Simulation summary

In the lab, GaN (P63mc) shows a band gap of 3.44 eV (hexagonal, 298 K). Calculations on wurtzite GaN [P63mc] with HSE06 yield a computed band gap of 3.21 eV.